r2SCAN predicts that a (0001) slab of calcium gold germanide Ca4Au5Ge3 (#187) (remark: perhaps lowered by a distortion) has a γ_surf of 0.9 J m-2.

r2SCAN predicts that a (001) slab of Th2In intermetallic (#140) has a γ_surf of 1.2 J m-2.

r2SCAN+rVV10 predicts that an AgIn2AsTe2(101) slab (#9) has a γ_surf of 0.5 J m-2.

r2SCAN gives the (321) surface of Nb3Pd (Pm-3n) a γ_surf of 2.5 J m-2.

r2SCAN predicts that a Zr8C3N4(010) slab (#12) has a γ_surf of 1.7 J m-2.

r2SCAN gives a (023) slab of barium cadmium arsenide Ba2CdAs2 (#36) (remark: may be polar) a γ_surf of 0.6 J m-2.

r2SCAN+U gives a FeP3O9(130) slab (#9) (remark: may be polar) a γ_surf of 1.0 J m-2.

r2SCAN+rVV10 predicts that a (100) slab of Mn3Fe intermetallic (#71) has a γ_surf of 2.1 J m-2.

r2SCAN predicts that a (112) slab of strontium palladium arsenide SrPd2As2 (#139) has a γ_surf of 0.7 J m-2.

r2SCAN predicts that a (310) slab of chromium boride Cr5B3 (#140) (spin-unpolarized) has a γ_surf of 3.9 J m-2.

r2SCAN gives a Tb5AsSe5(101) slab (#12) a γ_surf of 0.6 J m-2.

r2SCAN predicts that a (013) slab of molybdenum manganese boride MoMn2B4 (#71) has a γ_surf of 2.4 J m-2.

r2SCAN predicts that a LiGeSbTe3(10-13) slab (#156) has a γ_surf of 0.2 J m-2.

r2SCAN+rVV10 predicts that a (11-20) slab of iron arsenide Fe12As5 (#155) has a γ_surf of 1.4 J m-2.

r2SCAN gives a (211) slab of lanthanum cobalt manganese oxide La2CoMnO6 (#12) a γ_surf of 1.2 J m-2.

r2SCAN gives a (01-18) slab of yttrium bismuth selenide YBiSe3 (#160) a γ_surf of 0.4 J m-2.